When BeGeN₂(0 1 0) surface (space group Pna2₁, orthorhombic) is calculated with r2SCAN meta-GGA, the χ (semilocal DFT) is 2.22 eV and the VBM depth below vacuum (semi-local functional) is 6.42 eV.
We ran r2SCAN meta-GGA on LuIr7 (space group Fm-3m) and found that its net magnetic moment μ is 0.00 μB/atom.